Calculated properties

Calculations on the reaction Si-F + H2O → Si-OH + HF of one molecule with one Si-F bond in FSG (SiOF) with 7 at.% F (modeled as Si36F8O68) (evaluated at one typical 1.58 Å bond, with the attacked Si centre forming one Si–F bond (1.58 Å) and three Si–O bonds (1.60, 1.61, 1.61 Å), and the displaced F linked to 1 Si) with transition-state theory on r2SCAN+rVV10 (remark: not checked against measurements; the glass is a bond-switching model; no tunnelling or back reaction) yield a log10 of the frequency factor in s⁻¹ at 900 °C, zero-point term included of 13.1.

Calculations on SiH2(NEt2)2 adsorbed on bare CoSi2(111), ending in a Si-Co-Si trilayer (coverage 0.91 per nm², reacted: split into SiC8H21N2 (on Co and Si) and H (on Co), 1 Si-H bond opened) with r2SCAN+rVV10 (remark: not checked against measurements; other products may be lower) yield an adsorption energy with surface reaction, referenced to the gas-phase molecule (exothermic negative) of -3.02 eV.

With r2SCAN, we obtain for an O atom (neighbours Zn at 1.95 Å (which has 4 O), Zn at 2.15 Å (4 O), In at 2.15 Å (5 O), In at 2.26 Å (5 O); 2.6 Å from the defect) at an O vacancy holding one H (charge +1; as H on metal; the missing O was bonded to 1 In and 3 Zn; nearest metals Zn at 2.0 Å, In at 2.1 Å, Zn at 2.4 Å, Zn at 2.5 Å and Zn at 3.4 Å) in amorphous In-Ga-Zn-O (In:Ga:Zn = 3:1:2) (remark: such values missed their lab check; a learned potential made the glass) an oxygen-17 quadrupolar coupling C_Q of 2.75 MHz and a quadrupolar asymmetry of 0.80.

With optB88-vdW//r2SCAN+rVV10, we obtain for the reaction Si-H* + HfCl4 → Si-HfCl3* + HCl on β-Si3N4(0001) with 6.0 Si-H and 6.0 NH per nm² (1.50 nm² cell) (remark: r2SCAN+rVV10 missed its lab check on barriers) an energy barrier with respect to the adsorbed state of 2.27 eV and a transition-state energy relative to the separated reactants of 1.54 eV.

Calculations on a Ga atom (neighbours O at 1.88, 1.88, 1.93 and 1.97 Å; H at 1.69 Å; nearest metal Ga at 2.79 Å; 1.69 Å from the defect) at interstitial H (charge -1; as H on metal; nearest metals Ga at 1.7 Å, Ga at 1.8 Å, Ga at 2.3 Å, Ga at 2.8 Å and In at 3.3 Å) in amorphous indium-gallium oxide (1:5 In:Ga) with HSE06 ΔSCF on r2SCAN geometries (remark: not checked against measurements; a learned potential made the glass; usually not the lowest form at this charge; without the cell's charged background, about 0.2 eV higher per unit of positive charge) yield a core-electron binding energy shift ΔCEBE of Ga 2p from the Ga mean in the defect-free film of -0.43 eV.

Calculations on an O vacancy near the interface of amorphous Al2O3 on amorphous In3GaZn2O8 (1.3 Å into the amorphous Al2O3 from interface 1, total charge +2, reaction: H in the O vacancy + H on a nearby anion → the vacancy + H2) with HSE06 + transition-state theory with a kT/h prefactor (remark: one path at one site in one model; an end point may not be fully relaxed; may include a change elsewhere in the stack; not checked against measurements) yield a log10 k_−1 (k_−1 in s⁻¹, reverse step, ZPE-corrected) at 125 °C of 8.4 and a log10 k_−1 (k_−1 in s⁻¹, reverse step, ZPE-corrected) at 400 °C of 10.5.

Calculations on an In atom (neighbours O at 2.15, 2.20, 2.27, 2.28, 2.32 and 2.42 Å; nearest metal Zn at 3.16 Å; 2.58 Å from the defect) at an O vacancy (charge +1; the missing O was bonded to 3 In and 1 Zn; nearest metals In at 2.1 Å, Zn at 2.2 Å, In at 2.6 Å, In at 3.1 Å and In at 3.3 Å) in a-InGaZnO4 model prepared by cooling at 3 K/ps with r2SCAN (remark: a learned potential made the glass; it may ionize in a larger cell; this form is never the stable one in HSE06) yield a s-like net spin within the atom's PAW radius of 0.017 electrons, a p component of the local spin magnetization in the PAW sphere of 0.004 electrons and a spin-up minus spin-down d occupation in the atom's PAW sphere of 0.001 electrons.

Calculations on Al(CH3)3Cl* → Al(CH3)2Cl* + CH3* on W(110) with RPBE//rev-vdW-DF2 (remark: a bond is so stretched that an adsorbate may be little more than its pieces; the barrier may be far too high, as the path may not begin at the reactant's lowest pose; the path may not begin at the reactant's pose) yield an activation energy (Ea) relative to the adsorbed reactant state of 1.19 eV.

Calculations on an N atom (bonded to 2 C and Hf; one of 2 alike) of intact adsorbed Hf(NMe2)4 on bare, unpassivated (-111) surface of the monoclinic polymorph of ZrO2 (surface coverage 0.75 nm⁻²) with PBEsol ΔSCF on r2SCAN+rVV10 geometries (remark: its lab check passed, but had no case like this) yield a N 1s binding energy (referenced to the vacuum level of the adsorbate-free surface, calibrated to one measured line) of 402.46 eV.

Calculations on the reaction [C5H14NSi]* + Ru(EtCp)(NC4H4) → EtCp* + [C5H14NSi]Ru(NC4H4)* (Ru(EtCp)(NC4H4) = (ethylcyclopentadienyl)(pyrrolyl)ruthenium) at a full inhibitor layer of (dimethylamino)trimethylsilane (bound by SiMe3(NMe2) → SiC5H14N* + ½ H2; 1.9 per nm²) on pristine Ru(0001) (in-plane cell area 1.57 nm²) with rev-vdW-DF2//r2SCAN+rVV10 (remark: not checked against measurements; from a constrained structure, not a true saddle) yield a transition-state energy relative to the separated reactants of 4.40 eV and an energy barrier with respect to the adsorbed state of 4.99 eV.

With rev-vdW-DF2, we obtain for Mo(CH3)Cl4 adsorbed on Mo(111) (remark: some starts fell apart, so it may be short-lived) a sum of net atomic Bader charges over the adsorbate of -1.59 e, a Δφ on adsorption at 1.2 nm² per adsorbate of 0.32 eV and a highest adsorbate normal-mode frequency (harmonic approximation) of 3054 1/cm.

Calculations on an O vacancy with added F near the interface of amorphous SiO2 on amorphous InGaZnO4 (3.1 Å into the amorphous InGaZnO4 from interface 2) with r2SCAN (remark: one site in one model; a lower structure may be missing; not checked against measurements) yield a DFT reaction energy of passivation against F2 molecules, EF at mid-gap in amorphous InGaZnO4 (negative values exothermic) of -4.16 eV and a passivation energy relative to HF less 1/2 H2, EF at midgap of amorphous InGaZnO4 (negative if exothermic) of -1.34 eV.